When a surface Hf atom (bonded to 6 O, and to C of the adsorbate; 0.9 Å below the adsorbate-free surface's top heavy atom; one of 2 alike) beside the adsorbed product of the step CCTBA → CO* + C11H10Co2O5* (CCTBA dissociates at its Co-C bond) on bare (-111) surface of monoclinic HfO2 (0.76 nm⁻² coverage) is calculated with r2SCAN on r2SCAN+rVV10 geometries (remark: the product may have lower forms; less sure, as electrons probably drifted into a level that the hole pulls down), the QTAIM charge of Hf in the presence of the core hole, including the hole's charge is 2.71 e.